When a (001) slab of HfNb2C2 [Immm] (terminated by C over Nb and, on the other side, terminated by Hf over C) is calculated with r2SCAN, the surface energy averaged over both terminations is 2.93 J/m2 and the mean direction-averaged surface stress (tensile positive) is 0.0 N/m. When the (10-11) surface of LiDySn [P63mc] (ending in half a plane of Li over 2 Sn and LiDy4 and, on the other side, ending in half a plane of Li over Sn) is calculated with r2SCAN, the surface energy averaged over both terminations is 1.12 J/m2 and the mean direction-averaged surface stress (tensile positive) is 0.4 N/m. We ran r2SCAN on a (10-11) slab of EuAg5 [P6/mmm] (terminated by half a plane of Ag over Ag and Ag and, on the other side, terminated by half a plane of Ag over EuAg2) and found that its surface energy averaged over both terminations is 0.91 J/m2 and its mean direction-averaged surface stress (tensile positive) is 0.6 N/m. We ran r2SCAN+rVV10 on the (01-12) surface of CrSn3Se6 [R3] (ending in half a plane of Se over Se and Se and, on the other side, ending in half a plane of Se over Se and Sn) and found that its surface energy averaged over both terminations is 0.49 J/m2 and its mean direction-averaged surface stress (tensile positive) is 0.2 N/m. When a (010) slab of PtP2O6 [Pmna] (terminated by half a plane of Pt over 2 O) is calculated with r2SCAN, the surface energy averaged over both terminations is 1.10 J/m2 and the mean direction-averaged surface stress (tensile positive) is -1.0 N/m. We ran r2SCAN on a (100) slab of LiAsO3 [C2/c] (terminated by half a plane of Li over O) and found that its surface energy averaged over both terminations is 0.44 J/m2 and its mean direction-averaged surface stress (tensile positive) is -0.4 N/m. We ran r2SCAN+rVV10 on the (010) surface of La4Se3S [Cmmm] (ending in La over 2 Se and, on the other side, ending in La2SeS over La) and found that its surface energy averaged over both terminations is 0.75 J/m2 and its mean direction-averaged surface stress (tensile positive) is 1.2 N/m. When a (110) slab of NiRu2Ga3 [Cmmm] (terminated by Ni over Ga and, on the other side, terminated by Ga over Ru) is calculated with r2SCAN, the surface energy averaged over both terminations is 2.07 J/m2 and the mean direction-averaged surface stress (tensile positive) is 1.5 N/m.